| Crystal | Space group | System | Theory | Remark | Result | experiment |
|---|---|---|---|---|---|---|
| PtWS₂Se₂ | P3m1, no. 156 | - | optB88-vdW | doubtful | density of states N(E) averaged over approximately EF ± 0.2 eV 0.175 states/eV per atom | - |
| Sn₂S₃Se | P3m1, no. 156 | -3% (112̄0) biaxial strain | PBE+D3(BJ) | - | volume 22.3 A^3/atom | - |
| HfZr2Ta3N6 | Pmm2 | - | DFT (r2SCAN) | doubtful: it includes the strain energy of another functional's geometry | enthalpy of formation -1.45 eV/atom | - |
| Zn₃Mg₂O₅ | Cm, no. 8 | -0.5% (001) biaxial strain | rigid-ion Morse (force field) | - | ΔE vs. the undeformed cell 0.203 meV atom⁻¹; average of the two in-plane principal stresses (tension taken as positive) -0.562 GPa | - |
| Pt3Ag | Pm-3m | - | DFT (PBE) | - | average Fermi velocity 4.420 10⁵ m/s | - |
| ZnMgGe₂O₆ | R3, no. 146 | - | DFT (PBE) | - | CBM effective mass 0.30 m0 | - |
| KI | P6₃/mmc, no. 194 | under 1 GPa pressure | PET-MAD-S 1.6 (machine-learned potential) | - | elastic stiffness constant C44 12.99 GPa | - |
| ScGe₂SbTe₅ | P3m1, no. 156 | - | DFT (LDA) | - | direction-averaged hole mass mh (harmonic mean) 0.162 m0 | - |
| W2MoReS8 | P3m1 | at 2 GPa | PBE+D3(BJ) | - | lattice parameter a 3.127 angstrom; c 23.57 angstrom; ρ 7.541 g/cm3; mean NN distance 2.396 angstrom; shortest bond length from Mo to its first coordination sphere 2.392 angstrom; longest center-to-vertex distance in the Mo coordination polyhedron 2.394 angstrom | - |
| CdZn5O6 | R3 | on the lattice of MgZn5O6 | HSE06@PBE | - | computed E_gap 2.26 eV | - |
| Li4CaB2O6 | Pnnm | +1.5% biaxial strain in the (100) plane | DFT (PBE) | - | CBM effective mass 0.62 m0 | - |
| Cs₂ClBr | Fm3̄m, no. 225 | - | DFT (PBE) | doubtful: it includes the strain energy of another functional's geometry | enthalpy of formation -1.89 eV/atom | - |
| Ge₃Si₃N₈ | Imm2, no. 44 | -3% strain applied along the [100] axis | DFT (PBE) | doubtful | ΔE vs. the undeformed cell 13.04 meV atom⁻¹ | - |
| SnGe3 | P-4m2 | +1% biaxial strain in the (100) plane | GFN1-xTB (tight binding) | - | lowest zone-center optical phonon frequency (negative if imaginary) 51.34 cm^-1 | - |
| In₂Sc₃N₅ | R3̄m, no. 166 | - | DFT (PBE) | doubtful: it includes the strain energy of another functional's geometry | enthalpy of formation -1.03 eV/atom | - |
| La₂O₃ | P3̄m1, no. 164 | lattice fixed to that of Y₂O₃ | DFT (PBEsol) | - | compression modulus 254 GPa | unstrained La2O3 (A-type hexagonal, P-3m1): bulk modulus 113 GPa |